Calculated properties

Crystal, Space group, Case, Theory, Theoretical energy band gap [eV]
PtTe, -, "2D slab, parallel-stacked bilayer, Te on top of Te", rev-vdW-DF2, 0.00
ZrTiCl8, P2, 1 + 1 superlattice, hybrid DFT (HSE06), 3.70
MgCdGe₂As₄, "P222₁, orthorhombic", 2/2 superlattice, DFT (r2SCAN), 0.63
CoCu, "P4/mmm, tetragonal", 3/3 superlattice, DFT (PBEsol), 0.00
orthorhombic silicon disulfide, "Ibam, orthorhombic", -, HSE06@PBE, 3.83
Cd₄BiAsCl₂, "P3m1, trigonal", 1/1 superlattice, DFT (r2SCAN), 0.00
PdRh, P-3m1, 3 + 3 superlattice, DFT (PBE), 0.00
zirconium(IV) sulfide, -, "2D slab, bilayer, 180° twist, S above subsurface S", HSEsol, 1.77